Calculated properties

When ordered Ba0.25Sr0.75O2 (Pmm2) is calculated with evGW0@r2SCAN, the calculated lowest direct bandgap is 5.832 eV and the median optical transition energy is 12.92 eV.